Calculated properties

* reduced-density amorphous InGaZnO4 (ρ = 4.75 g cm⁻³), O atom (bonded to 1 In, 1 Ga and 1 Zn; 2.63 Å from the defect) at an O vacancy holding two H (charge +2; as one H on metal and a hydroxyl; the missing O was bonded to 2 In and 1 Ga; nearest metals Ga at 1.7 Å, In at 2.0 Å, In at 2.3 Å, In at 3.6 Å and Zn at 4.6 Å): HSE06 on r2SCAN geometries (remark: such values missed their lab check; a learned potential made the glass) C_Q(¹⁷O) -3.83 MHz